Computed values

Q: What does r2SCAN meta-GGA give for the recoil ejection of F from the surface of H-passivated Si(100)-2×1 (one H on every dimer atom) after H-to-F exchange at an areal density of 6.8 nm⁻² (momentum imparted along the outward normal to the topmost atom, F, held to the surface by 1 F-Si bond, 1.18 nm² surface cell at 0 K) (remark: Bader's method divides the host's own bonds unreliably)?
A: The average net atomic charge (Bader) per Si atom bonded to it before the recoil is applied is 0.82 e.